According to r2SCAN+rVV10, NdFeTe3 (space group Cmcm) (remark: 4f moments left out) has a magnetic moment per atom of 0.00 μB/atom.
At the r2SCAN+rVV10 level, Bi2S5Sn (space group Pnma) shows an E_form of -0.44 eV/atom.
According to DFT-r2SCAN, Rh2Si3S3 (space group R-3) has a magnetic moment per atom of 0.00 μB/atom.
At the DFT-r2SCAN level, AsB4C4Ca3Fe2P (space group Aea2) shows a density of 3.72 g cm⁻³, an E_hull (compound itself excluded from the hull) of 46 meV atom⁻¹, an E_coh of 5.66 eV/atom and an electronic density of states at the Fermi level N(EF) of 0.04 per eV per atom.
According to DFT-r2SCAN, the Cr3NiSi4(3-1-21) surface (space group R3) has a surface energy per unit area of 1.79 J m⁻².
According to DFT-r2SCAN, Al2CoFeNi2 (space group P-3m1) has a V/N of 11.7 Å³ per atom.
According to r2SCAN+U+rVV10, MoO7V2 (space group Cc) has a density of 4.89 g cm⁻³.
According to DFT-r2SCAN, MnCo3B4 (space group Pm) has a B0 of 269 GPa.
According to r2SCAN+rVV10, HgIn4Se9Zn2 (space group P1) has a density of 5.77 g cm⁻³, an E_hull (compound itself excluded from the hull) of 11 meV atom⁻¹ and an E_coh of 3.10 eV/atom.
According to a learned potential, on a structure that the potential relaxed and DFT didn't, MnTi4N3 (space group P63/mmc) has an equilibrium volume V0 from ML force field relaxation only (no DFT relaxation) of 11.22 Å³ per atom, a MLIP formation energy (MLIP-relaxed structure, no DFT relaxation) of -1.362 eV/atom and a MLP-predicted formation energy with respect to competing phases for a structure relaxed by the MLP only, without DFT of 78 meV atom⁻¹.
At the DFT-r2SCAN level, Ge2In (space group P-3) shows a V/N of 24.6 Å³ per atom.
According to DFT-r2SCAN, O5Sc2Sr2 (space group Pbcm) has a density of 4.27 g cm⁻³, an E_hull (compound itself excluded from the hull) of 31 meV atom⁻¹ and an E_coh of 6.34 eV/atom.